First-principles data

A Ni_Al× center (next to 6 Co and 2 Ni) in Co2Ni3Al5 (space group Cmmm, #65) (40-atom host supercell, chemical potentials taken from the elemental phases) was studied in DFT-PBEsol, where its formation enthalpy equals 1.45 eV.